DFT results

| formula | symmetry | system | theory | remark | electron affinity [eV] |
|---|---|---|---|---|---|
| KBH4(100) slab | P4_2/nmc | 11.6 Å thick | DFT-r2SCAN | - | 0.61 |
| NiBi2F8 | - | nanosheet | LDA+U | - | 5.26 |
| Si(010) slab | P2_1/m | H-passivated thin film, t = 9.6 Å | r²SCAN+rVV10 | - | 3.22 |
| ordered PtS0.75Se1.25 | - | nanosheet | BEEF-vdW | doubtful | 4.43 |